DFT results

PET-OMat-S (machine-learned potential) run on titanium tantalum niobium carbide Ti2TaNbC3 (space group R3m) finished: volume = 12.1 Å³ per atom
N12 run on Ti-Mo compound TiMo2 (space group I4/mmm) finished: density of states within about 0.4 eV of the Fermi level = 0.902 states/eV per atom
PBEsol run on Mg5Rh6Cu (space group Immm) finished: density of states within about 0.4 eV of the Fermi level = 0.899 states/eV per atom, shear modulus (Hill average) = 65.20 GPa, Young's modulus (Hill average) = 168.9 GPa, Poisson's ratio (Hill average) = 0.295, longitudinal speed of sound in a polycrystal = 5.367 km/s, transverse speed of sound in a polycrystal = 2.892 km/s
HSE06 run on β-B3Si, cobalt incorporated on the boron sublattice (site 4 of 4), site fraction 1/48 finished: substitution energy = 2.70 eV
r2SCAN run on yttrium scandium phosphide YSc5P6 (space group C2/m) finished: energy of formation = -1.71 eV per atom
r2SCAN run on Pt-Ni compound Pt7Ni4 (space group P-1) (remark: doubtful; without LO-TO splitting) finished: top optical phonon = 208 cm⁻¹
TM run on Ti-Pd-In compound TiPdIn, (10-10) slab, ~8 Å thick finished: work function = 4.80 eV
r2SCAN run on Sc2HfIr2 (space group P-3m1), neutral B interstitial, 45-atom cell finished: largest shift of a host atom = 0.518 Å
PBEsol run on iron cobalt nitride Fe6Co2N, (101) slab, thickness: approx. 8 Å, indexing: ordered cell finished: net moment = 1.98 μB per atom
HISS run on Ta-In compound Ta3In (space group P4/mmm) finished: density of states within about 0.4 eV of the Fermi level = 0.421 states/eV per atom
DD-r²SCANH run on lithium tantalum oxide Li7TaO6 (space group R3) finished: calculated widest gap near the Fermi level = 7.458 eV, calculated gap between filled and empty levels = 7.458 eV
r2SCAN run on Mg-Rh-Ag compound Mg4Rh2Ag3 (space group P-3m1), (10-10) facet, 15.4 Å slab finished: surface energy = 1.48 J/m²